Simulation summary

r²SCAN+rVV10 run on perovskite-type EuRh3B finished: heat of formation = -0.54 eV per atom
r2SCAN meta-GGA run on Ru3 Si1 V2 (space group Cmmm, No. 65) finished: heat of formation = -0.52 eV per atom